Computed values

Compound	Symmetry	Case	Method	Remark	Result
HfO2	Pca21	Lu on Hf's site, charge +1, spin 1, about C1 symmetry, nucleus: O with 2 Hf at 2.12 to 2.16 Å, 1 Lu at 2.35 Å and 1 O at 2.36 Å, with the most spin	DD-PBE0 on HSE06 geometries	a lower, rearranged state exists; the electron may be partly the host's own	isotropic ¹⁷O hyperfine constant A_iso -23.1 MHz; anisotropic part b of the ¹⁷O hyperfine interaction (A∥ = a_iso + 2b) -48.2 MHz; ¹⁷O quadrupole coupling constant -10.4 MHz; Voronoi spin population of the atom 0.618 electrons
GaAs (gallium arsenide)	-	gold-on-gallium substitution (Au_Ga), charge +1, spin 3/2, about C3v symmetry, nucleus: As with 3 Ga at 2.45 to 2.46 Å and 1 Au at 2.52 Å, 2.52 Å from the atom with the most spin, mean of 3 alike	DD-PBE0 on HSE06 geometries	the ground state is unsure	Voronoi spin population of the atom 0.246 electrons
reaction 3 HfCl4(g) + 9/2 N2H4(g) → Hf3N4(s) + 3/2 N2(g) + 12 HCl(g) + 2 NH3(g)	-	-	optB88-vdW//rev-vdW-DF2	this method missed its lab check, putting depositions too far uphill	electronic energy of reaction 2.20 eV; reaction free energy at 200 °C with each gas at 1 bar -3.83 eV; reaction free energy at 300 °C with each gas at 1 bar -4.78 eV; reaction free energy at 400 °C with each gas at 1 bar -5.74 eV
MgO (magnesium oxide)	-	gallium–nitrogen complex (Ga_Mg–N_O), charge -1, spin 1/2, about C4v symmetry, nucleus: O with 6 Mg at 2.08 to 2.14 Å, 4.91 Å from the atom with the most spin, mean of 4 alike	HSE06	this charge is never the stable one	principal component of A(¹⁷O) with the smallest absolute value -5.84 MHz; principal component of A(¹⁷O) with the second-largest magnitude -5.88 MHz; principal component of A(¹⁷O) with the largest absolute value -6.61 MHz; core-polarization contribution to the ¹⁷O isotropic hyperfine coupling constant -0.01 MHz
tetragonal GaAlSb2	#115	cadmium-on-aluminum substitution (Cd_Al), an ordered alloy	HSE06	not checked against measurements	highest stable charge state 0.00 e; lower limit of the stable charge states -1 e
wurtzite AlN	P63mc	Pd on Al's site, charge -3, no free-carrier scattering, 1e20 defects/cm³	HSE06 (partly with r2SCAN force constants) + T-matrix and Boltzmann transport	the same calculation in r2SCAN missed its lab check on dopants that give free carriers; the defect's scattering is probably a little low; from a small supercell, whose images affect the defect strongly; rough, as an atom is too loosely held to be harmonic	κ_lat perpendicular to c at 300 K 96.7 W/(m·K); κ_L ∥ c at 300 K 103 W/(m·K)
HfZrO4 (HZO)	#7	tungsten–vacancy complex (W_Hf–v_Zr), polar orthorhombic phase, Hf and Zr in alternate (001) planes, charge -1, spin 1/2, about C1 symmetry, nucleus: Zr with 7 O at 2.04 to 2.31 Å, 3.22 Å from the atom with the most spin	r2SCAN on HSE06 geometries	this charge is never the stable one; the isotropic part is numerically unsure by about 3 MHz; the isotropic part lacks core polarization; in a test radical the isotropic part was over 25% off the all-electron value	isotropic hyperfine parameter a for zirconium-91 1.99 MHz
a shorted capacitor of tetragonal (P4mm) PbZr0.5Ti0.5O3 (001) between SrO-ended SrVO3(001) electrodes	-	17 cation planes thick, ending in (Zr,Ti)O2, ordered alloy, cubic perovskite SrVO3 strained to fit the film, abrupt single-domain model	r2SCAN+rVV10	the same calculation in HSE06 missed its lab check; sensitive to spin; carriers spilled into the film in r2SCAN+rVV10, so barriers and fields reflect a pinned band edge, not the interface	Φ_n (P pointing away from the interface) 1.64 eV; electron injection barrier at the electrode to which the polarization points -0.34 eV; hole Schottky barrier height with polarization pointing away from the interface 1.20 eV; hole barrier height for polarization directed toward the interface 3.18 eV
gaseous SnH(SiH3)	-	name: hydrido(silyl)tin	binary-encounter-Bethe (BEB) theory on G0W0 levels//ωB97X-D3(BJ)	not checked against measurements	position of the maximum in the electron ionisation cross-section 50 eV
a-InZnO (In:Zn = 2:1)	-	O atom (bonded to 3 In and 1 Zn at 2.02 to 2.34 Å), defect-free, quenched sample 6	r2SCAN with semicore states	such values missed their lab check; a learned potential made the glass	¹⁷O quadrupolar coupling constant C_Q 4.99 MHz
4H-silicon carbide	-	osmium-on-silicon substitution (Os_Si), 4H polytype, charge +2, spin 1, on the quasi-cubic site of Si, about C3v symmetry, nucleus: C with 4 Si at 1.87 to 1.90 Å, 3.64 Å from the atom with the most spin, mean of 6 alike	PBEsol on HSE06 geometries	-	¹³C Fermi contact term a 1.23 MHz; anisotropic ¹³C HFC A_aniso (A∥ = A_iso + 2A_aniso) 0.62 MHz; Voronoi spin population of the atom 0.008 electrons
amorphous In-Zn oxide (In:Zn = 1:5)	-	O atom (bonded to 4 Zn; 3.98 Å from the defect) at interstitial H (charge -1; as H on metal; nearest metals Zn at 1.7 Å, Zn at 1.8 Å, Zn at 2.2 Å, Zn at 2.7 Å and Zn at 2.7 Å)	LAK on r2SCAN geometries	such values missed their lab check; a learned potential made the glass; usually not the lowest form at this charge	¹⁷O quadrupolar coupling constant C_Q -2.01 MHz
amorphous Ta2O5	-	reaction Ta-O + H2S → Ta-SH + H-O of one molecule with one Ta-O bond, at one 2.01 Å bond picked for a low transition state, with the attacked Ta bonded to 5 O, and the leaving O to 3 Ta at angles of 100° and 141° to the bond, with the molecule beside it, before it reacts	r2SCAN+rVV10	a learned potential made the glass	Ta–O distance (attacked atom to leaving atom) 2.05 Å; separation between the Ta under attack and the incoming molecule's S 2.69 Å; S–H distance (S from the molecule, H the transferred atom) 1.35 Å; distance of the transferred hydrogen atom from the leaving oxygen atom 2.49 Å
h-boron nitride	-	boron–carbon complex (B_N–C_N), at the measured lattice, charge 0, spin 1/2, about C1 symmetry, nucleus: C with 4 B at 1.50 to 1.87 Å, part of the defect, 1.87 Å from the atom with the most spin	r2SCAN on HSE06 geometries	-	Voronoi spin population of the atom 0.079 electrons
reaction HI* → H* + I* on Ir(111) precovered with 1.9 hfac per nm²	-	1.61 nm² cell, hfac: hexafluoroacetylacetonate	harmonic transition-state theory on RPBE//rev-vdW-DF2	the saddle is mainly another motion than the bond's breaking	decadic logarithm of the forward rate coefficient in s⁻¹ at 200 °C 11.5; decadic logarithm of the forward rate coefficient in s⁻¹ at 300 °C 11.7; decadic logarithm of the forward rate coefficient in s⁻¹ at 400 °C 11.8; log10(k_rev/s⁻¹) at 300 °C, per site at unit coverages 0.9
cubic RuSi (ruthenium monosilicide)	#221	under a constant hydrostatic tension of 2 GPa, in tension along [111], other stresses relaxed, stress and strain counted from the hydrostatic state	r²SCAN	past the first instability in r2SCAN	volume change at 22.5% tensile strain 9.1 %; volume change at 25% tensile strain 10.1 %; volume change at 27.5% tensile strain 11.0 %; volume change at 30% tensile strain 12.0 %; volume change at 32.5% tensile strain 12.9 %
the reaction SiCl4* → SiCl3* + Cl* on Ni/Si-terminated NiSi(111) precovered with 1.9 dmap per nm²	-	1.54 nm² cell, dmap: 1-dimethylamino-2-propoxide	rev-vdW-DF2	this method missed its lab check on clean surfaces' barriers; the layer has a lower arrangement that the search missed; DFT didn't follow the whole path; the clean surface's cell may differ in width	change in transition-state energy from the clean surface, with both energies relative to the gas -0.18 eV
intact C–O bond near the interface between SiO2 and 4H-SiC(1-100)	-	0.4 Å into the amorphous SiO2 from interface 1, total charge 0, reaction: C-O + HF → C-F + H-O	HISS + transition-state theory with a kT/h prefactor	one path at one site in one model; may include a change elsewhere in the stack; not checked against measurements	base-10 logarithm of the zero-point-corrected forward rate in s⁻¹ at 125 °C -15.1; base-10 logarithm of the zero-point-corrected forward rate in s⁻¹ at 400 °C -3.4; decadic logarithm of the ZPVE-corrected rate constant of the reverse reaction in s⁻¹ at 125 °C 0.1; decadic logarithm of the ZPVE-corrected rate constant of the reverse reaction in s⁻¹ at 400 °C 5.6
elementary step SiF3CH3* → CH3* + SiF3* over silicon-terminated ZrSi2(021) indexed with c < a < b	-	-	rev-vdW-DF2	this method missed its lab check	transition-state energy relative to the adsorbed reactant 1.46 eV; transition-state energy referenced to the vapour-phase reactant 1.17 eV
gas-phase dissociation La(NHMe)3⁺ (rearranged) → La(NHMe)2 + NHMe⁺ (rearranged)	-	-	ωB97M-V//ωB97X-D3(BJ)	not checked against measurements	dissociation energy (T = 0 K) 2.75 eV
amorphous InGaZnO4 of low density (4.75 g/cm³)	-	O atom (bonded to 2 Ga and 1 Zn; 1.80 Å from the defect) at an O vacancy (charge +2; the missing O was bonded to 2 Ga and 2 Zn; nearest metals Ga at 1.7 Å, Zn at 2.1 Å, Ga at 2.5 Å, Zn at 2.7 Å and Ga at 3.1 Å)	LAK on r2SCAN geometries	such values missed their lab check; a learned potential made the glass; includes a lasting rearrangement of the glass	¹⁷O quadrupolar coupling constant C_Q 4.32 MHz
the reaction Ti(C6H6)2* → Ti(cyclo[CCHCHCHCHCH])(C6H6)* + H* on Si-terminated C54-TiSi2(111) precovered with 8.8 Cl per nm²	-	1.82 nm² cell	r2SCAN+rVV10//rev-vdW-DF2	the same calculation in rev-vdW-DF2 missed its lab check on clean surfaces' barriers; the layer has a lower arrangement that the search missed; the barrier may be far too high, as the path may not begin at the reactant's lowest pose; the surface itself rearranges; the layer rearranges into a higher form than its reference, and a lower one may exist; may include a further rebuilding of the surface; only an estimate, as no saddle converged; it binds differently on the clean surface	change in transition-state energy from the clean surface, with both energies relative to the gas 0.02 eV
clean wurtzite ZnO(10-10)	-	reacted HCOOH (split into CHO2 (on Zn) and H (on O)), coverage 0.75 per nm²	r2SCAN on r2SCAN+rVV10 geometries	other products may be lower	change in vacuum level on adsorption (after minus before) -0.18 eV
β-Si3N4(0001) with 6.0 NH2/nm² and 6.0 NH/nm²	-	band of the scissor of NH2 bonded to Si (the higher in wavenumber of 2 such; one mode per cell) at the reacting site before the step N-HfCl(NH2)2* + NH3 → N-Hf(NH2)3* + HCl (earlier: HfCl4 binds at N-H and loses Cl as HCl, then NH3 replaces the grafted group's Cl with NH2, releasing HCl (twice)), 1.5 nm² cell	rev-vdW-DF2	such values missed their lab check in r2SCAN+rVV10	ω_harm 1558 1/cm
GaN (gallium nitride)	-	mercury-on-gallium substitution (Hg_Ga), charge +1, spin 1, about Cs symmetry, nucleus: Hg with 4 N at 2.12 to 2.29 Å, part of the defect, 2.28 Å from the atom with the most spin	PBEsol on HSE06 geometries	the isotropic part lacks core polarization	isotropic ¹⁹⁹Hg hyperfine coupling a -364 MHz; anisotropic ¹⁹⁹Hg hyperfine constant b (A∥ = a + 2b) -23.0 MHz
amorphous In-Ga-Zn oxide (In:Ga:Zn = 5:1:6)	-	In atom (with a share of the trapped electrons; neighbours O at 2.16, 2.23 and 2.29 Å; nearest metal Zn at 2.89 Å; 2.73 Å from the defect) at interstitial H (charge -1; as a hydroxyl; nearest metals Zn at 2.5 Å, Zn at 2.6 Å, Ga at 2.7 Å, In at 2.7 Å and In at 2.8 Å)	r²SCAN	a learned potential made the glass; it may ionize in a larger cell; metals trap two of the electrons, and in HSE06 such forms are almost never as stable as charge +1; includes a lasting rearrangement of the glass	increase in s-electron count within the atomic sphere relative to the same atom without the defect 0.25
amorphous In-Zn oxide (In:Zn = 5:1)	-	O atom (bonded to 4 In; 3.99 Å from the defect) at an O vacancy with one H 4.1 Å away (charge +1; as H on metal; the missing O was bonded to 4 In; the metals nearest to the vacant site are In at 2.2 Å, In at 2.3 Å, In at 2.5 Å, In at 2.7 Å and Zn at 2.9 Å)	LAK on r2SCAN geometries	such values missed their lab check; a learned potential made the glass	¹⁷O quadrupolar coupling constant C_Q 1.45 MHz
a-InZnO (In:Zn = 1:2)	-	Zn atom (bonded to 4 O; 3.70 Å from the defect) at an O vacancy holding one H (charge +1; as H on metal; the missing O was bonded to 2 In and 2 Zn; nearest metals Zn at 1.9 Å, In at 2.3 Å, Zn at 2.6 Å, In at 2.7 Å and Zn at 3.1 Å)	r²SCAN	not checked against measurements; a learned potential made the glass; without the cell's charged background, about 0.2 eV higher per unit of positive charge; with the core hole its sign may differ	initial-state Zn 1s core-level binding energy shift relative to the Zn average in the defect-free film -0.04 eV; Zn 1s BE shift (initial state only, same atom, defective minus pristine) -0.02 eV
amorphous In-Ga oxide (In:Ga = 1:1)	-	Ga atom (bonded to 5 O; 2.52 Å from the defect) at interstitial H (charge +1; as a hydroxyl; nearest metals In at 2.5 Å, Ga at 2.5 Å, Ga at 2.7 Å, Ga at 3.1 Å and Ga at 3.1 Å)	r²SCAN	not checked against measurements; a learned potential made the glass; includes a lasting rearrangement of the glass; without the cell's charged background, about 0.2 eV higher per unit of positive charge; with the core hole its sign may differ	initial-state Ga 1s core-level binding energy shift relative to the Ga average in the defect-free film -0.05 eV; Ga 1s BE shift (initial state only, same atom, defective minus pristine) 0.17 eV
isolated In adatom at the A-type step (square microfacet) of Al(111)	-	-	transition-state theory on RPBE with r2SCAN+rVV10's prefactor	the same calculation in r2SCAN+rVV10 missed its lab check on barriers; only a scale, as the barrier is under 3 kT	rate constant k(400 °C) per path for descent of the step by hopping 9.6e+10 s⁻¹
zinc-blende SiGe	-	phosphorus–oxygen complex (P_Ge–O_i), an ordered alloy, charge -1, C2v symmetry, local vibrational mode: the highest of 8, an asymmetric Si-O-Si stretch	r²SCAN	-	harmonic vibrational wavenumber 723 1/cm; harmonic mode frequency ω (64-site supercell, Brillouin zone sampled at one point) 722 1/cm; harmonic wavenumber after ¹⁶O → ¹⁸O isotopic substitution of the defect's oxygen 690 1/cm
solid Mo(C5H5)(allyl)(CO)2	-	molecular crystal, space group P21/c, 8 formula units per primitive cell, hypothetical packing copied from the Cr analogue, an ordered model of a disordered crystal	r2SCAN-D4//rev-vdW-DF2	the same calculation in rev-vdW-DF2 missed its lab check on differences between like compounds	ΔH_sub(298 K) 81.4 kJ/mol